r2SCAN run on alpha-quartz O2Si, F_O–H_i pair, charge 0, C1 symmetry, local vibrational mode: the highest of 4, mainly a stretch of Si-H finished: mode kinetic energy fraction on the defect H = 0.97, fractional contribution to the mode kinetic energy from a Si neighbour 1.44 Å away from the H of the defect = 0.03, angle of the mode eigenvector to the crystallographic c axis at the defect's hydrogen atom = 63 degrees
HSE06 on r²SCAN geometries run on low-density a-InGaZnO4 (ρ = 4.75 g/cm³), O atom (bonded to 2 In and 1 Zn at 1.90 to 2.09 Å), pristine, quenched model 8 (remark: such values missed their lab check; a learned potential made the glass) finished: ¹⁷O quadrupolar coupling constant C_Q = 4.83 MHz